r2SCAN meta-GGA gives Sr2PdAs2 in Immm an enthalpy of formation of -1.12 eV/atom.

r2SCAN meta-GGA predicts that LiAuSb in F-43m has an enthalpy of formation of -0.50 eV/atom.

r2SCAN meta-GGA predicts that K2ZnO2 in Ibam has an enthalpy of formation of -1.48 eV/atom.

r2SCAN meta-GGA predicts that CaCu2Si2 in I4/mmm has an enthalpy of formation of -0.43 eV/atom.

r2SCAN meta-GGA gives rutile iron dioxide an enthalpy of formation of -1.42 eV/atom.

r2SCAN meta-GGA gives AlWReO8 in P3m1 an enthalpy of formation of -2.27 eV/atom.

r2SCAN meta-GGA gives Ba2PdH in I4_1/amd an enthalpy of formation of -0.48 eV/atom.

r2SCAN meta-GGA predicts that KSrBi2O6 in Pmn21 has an enthalpy of formation of -1.64 eV/atom.

r2SCAN meta-GGA gives LaAl2Ge2 in P-3m1 an enthalpy of formation of -0.55 eV/atom.

r2SCAN+rVV10 gives CsIrPtSb2 in I-4m2 an enthalpy of formation of -0.39 eV/atom.

r2SCAN meta-GGA gives Cs2PdCd6 in P-3m1 an enthalpy of formation of -0.11 eV/atom.

In the lab, PbTiO3 (distorted CaTiO3 type, P4mm) shows a formation enthalpy of -286.5 kcal/mol (298 K). r2SCAN+rVV10 gives pyrochlore lead titanium oxide an enthalpy of formation of -2.39 eV/atom.